Computed values

According to PBEsol+U, Sr2HfTiO6 (space group P4/mmm) (ordered, space group P4/mmm, 67% unlike pairs) (remark: doubtful: it includes the strain energy of another functional's geometry) has an energy relative to the Fm-3m order of 9.107 meV/atom.
At the PBEsol level, ScPb2SbO6 (space group P4/mmm) (P4/mmm order with 33% unlike pairs) (remark: doubtful: it includes the strain energy of another functional's geometry) shows an energy relative to the Fm-3m order of 66.92 meV/atom.
At the PBE level, Cs2LiInBr6 (space group P4/mmm) (P4/mmm order with 67% unlike pairs) shows an energy relative to the Fm-3m order of 20.63 meV/atom.
According to PBEsol+D3, Cs2AgSbCl6 (space group P4/mmm) (ordered, space group P4/mmm, 67% unlike pairs) (remark: doubtful: it includes the strain energy of another functional's geometry) has an energy relative to the Fm-3m order of 33.03 meV/atom.
According to vdW-DF-C09, Li2AgBi (space group P4/mmm) (ordered, space group P4/mmm, 33% unlike pairs) (remark: doubtful: it includes the strain energy of another functional's geometry) has an energy relative to the Fm-3m order of 68.84 meV/atom.
At the LDA level, BaCaTi2O6 (space group P4/mmm) (ordered, space group P4/mmm, 33% unlike pairs) shows an energy relative to the Fm-3m order of -19.24 meV/atom.
At the r2SCAN level, Sr2FeOsO6 (space group P4/mmm) (ordered, space group P4/mmm, 33% unlike pairs) (remark: doubtful: it includes the strain energy of another functional's geometry) shows an energy relative to the Fm-3m order of 44.74 meV/atom.
At the rSCAN level, Cs2LiLaCl6 (space group P4/mmm) (ordered, space group P4/mmm, 67% unlike pairs) (remark: doubtful: it includes the strain energy of another functional's geometry) shows an energy relative to the Fm-3m order of 53.88 meV/atom.
According to LDA, Sr6SnPbO2 (space group P4/mmm) (ordered, space group P4/mmm, 33% unlike pairs) (remark: doubtful: it includes the strain energy of another functional's geometry) has an energy relative to the Fm-3m order of -0.190 meV/atom.
At the revTPSS level, Cs2HgSe (space group Pm-3m) (remark: doubtful: it includes the strain energy of another functional's geometry) shows an energy relative to the Fm-3m order of 74.65 meV/atom.
According to PBE, Ni2MnIn (space group Pm-3m) (remark: doubtful) has an energy relative to the Fm-3m order of 15.94 meV/atom.
According to r2SCAN, VMn2Al (space group P42/mmc) (remark: doubtful: it includes the strain energy of another functional's geometry) has an energy relative to the Fm-3m order of 28.80 meV/atom.
According to r2SCAN+rVV10, LiSr2ReO6 (space group P4/mmm) (ordered, space group P4/mmm, 67% unlike pairs) has an energy relative to the Fm-3m order of 212.9 meV/atom.
At the PBE level, Ba2CuWO6 (space group P4/mmm) (P4/mmm order with 33% unlike pairs) (remark: doubtful: it includes the strain energy of another functional's geometry) shows an energy relative to the Fm-3m order of 39.67 meV/atom.
At the PBE level, MnNi2Si (space group P42/mmc) (remark: not the ground state; doubtful: it includes the strain energy of another functional's geometry) shows an energy relative to the Fm-3m order of 86.87 meV/atom.
According to r2SCAN, Cs2NaYCl6 (space group P4/mmm) (P4/mmm order with 67% unlike pairs) has an energy relative to the Fm-3m order of 39.94 meV/atom.
At the PET-MAD-S 1.6 (machine-learned potential) level, Pb2TiSnO6 (space group P4/mmm) (ordered, space group P4/mmm, 33% unlike pairs) shows an energy relative to the Fm-3m order of 9.679 meV/atom.